Computed values

ordered Sn0.5Ge0.5 in P3m1 | r²SCAN | electronic density of states near the Fermi level (within about 0.4 eV): 0.118 states/eV per atom
GePb3C4 in Pmm2 | r²SCAN+rVV10 | calculated density: 9.140 g/cm3 | mean nearest-neighbour (NN) spacing: 2.056 Å | length of lattice vector a: 2.735 Å | b-axis lattice constant: 3.123 Å | unit-cell edge length c: 15.79 Å | average distance from the Pb site to its first coordination shell: 2.942 Å
rutile GeO2, +1% biaxial strain in the (001) plane | AM05 | strain energy: 1.984 meV per atom | average in-plane stress (tensile positive): 3.144 GPa
RhIr3Mn4Si4 in Pm, -2.4% uniaxial strain along [010] | GGA-PBE | length of lattice vector a: 6.087 Å | b-axis lattice constant: 3.756 Å | unit-cell edge length c: 7.301 Å | calculated density: 10.06 g/cm3 | mean nearest-neighbour (NN) spacing: 2.447 Å | smallest first-neighbour distance of iridium: 2.348 Å
Ta2P3 in Pnma | LAK | electronic density of states near the Fermi level (within about 0.4 eV): 0.390 states/eV per atom
InYAg2S4 in I-4 | DFT-LDA | effective mass of electrons: 0.26 mₑ
RbAg4In6 in P-6m2, at 4 GPa | PET-OMat-S (machine-learned potential) | cell volume per atom: 23.3 A^3/atom
ordered MoS0.25Se1.75 in Cm, at 4 GPa | PBE+D3(BJ) | longest S–neighbour distance in the first coordination sphere: 2.396 Å | ΔV/V_0: -6.000 %
wurtzite ZnO in P63mc, at 10 GPa | GGA-PBEsol | computed band gap E_g: 0.80 eV; vs measured: ZnO (P63mc) at ambient pressure: band gap 3.4 eV (0 K)
HfSiC2 in P63mc, +0.8% biaxial strain in the (0001) plane | GGA-PBE | strain energy: 1.340 meV per atom | average in-plane stress (tensile positive): 2.514 GPa
In4NPAs2 in R3m | GGA-PBE | length of lattice vector a: 4.136 Å | unit-cell edge length c: 40.89 Å | calculated density: 5.380 g/cm3 | mean nearest-neighbour (NN) spacing: 2.467 Å | smallest first-neighbour distance of nitrogen: 2.180 Å | longest N–neighbour distance in the first coordination sphere: 2.446 Å
SnZnO2 in P4mm, at 3 GPa | vdW-DF-cx | effective mass of electrons: 0.46 mₑ
ordered In0.25Ga0.25Al0.5P in P-42m, -3.6% uniaxial strain along [001] | HSE06@PBE | computed band gap E_g: 2.12 eV
Al2S3 in R-3c | GGA-PBEsol | computed band gap E_g: 2.39 eV; vs measured: Al2S3 (α, P61): band gap 4.1 eV (300 K)
Nb5C6 in P63/mcm | optB88-vdW | electronic density of states near the Fermi level (within about 0.4 eV): 0.327 states/eV per atom
ordered Mg0.5Cd0.5PbO2 in Pm, +3.6% shear strain between [001] and [010] | GGA-PBE | strain energy: 0.805 meV per atom | shear component of the stress tensor: 0.361 GPa
Pb6CdZnSe8 in P2/m, +1.5% biaxial strain in the (001) plane | GGA-PBE | strain energy: 1.513 meV per atom | average in-plane stress (tensile positive): 0.583 GPa
Mg3Se2S in Cmc21 | GGA-PBEsol | computed band gap E_g: 2.73 eV
InBNP in P3m1, at 4 GPa | GGA-PBEsol | ΔV/V_0: -2.750 %
TiCo4SiO8 in P1 | PBE+U | maximum spin magnetic moment on a single atom: 2.710 Bohr magnetons
MoSeTe in P-6m2, -4.5% biaxial strain in the (0001) plane, other dimensions held | rVV10 | lowest zone-center optical phonon frequency (negative if imaginary): 29.23 1/cm
Pd5PbSi in R3m | GGA-PBE | computed band gap E_g: 0.00 eV
ordered Sc0.75In0.25N in R-3m, -1.5% uniaxial strain along [0001] | PET-MAD-S 1.6 (machine-learned potential) | cell volume per atom: 11.5 A^3/atom
Ta2NaO5 in Pmmn, on the lattice of NaV2O5 | r²SCAN | electronic density of states near the Fermi level (within about 0.4 eV): 0.197 states/eV per atom
ordered SrZr0.5Ti0.5O3 in I4/m, +1.5% biaxial strain in the (001) plane, other dimensions held | MACE-MPA-0 (machine-learned potential) | strain energy: 6.221 meV per atom | average in-plane stress (tensile positive): 4.822 GPa
Cu2CN2 in I4/mmm | GGA-PBEsol | lowest zone-center optical phonon frequency (negative if imaginary): 51.67 1/cm
ordered Sn0.5Si0.5O2 in F-43m, at 1.5 GPa | RPBE | effective mass of electrons: 0.49 mₑ
ordered Si0.125Ge0.875 in P-43m | GGA-PBE | computed band gap E_g: 0.20 eV
SnWO5 in I4mm | vdW-DF | computed band gap E_g: 1.49 eV
VTaSe5 in I4mm, at 0.5 GPa | PET-MAD-S 1.6 (machine-learned potential) | cell volume per atom: 36.4 A^3/atom
B2S3 in R-3c | r²SCAN+rVV10 | m_h* (harmonic average over directions): 0.563 mₑ
BaWO4 in I41/a, at 6 GPa | GGA-PBE | cell volume per atom: 15.9 A^3/atom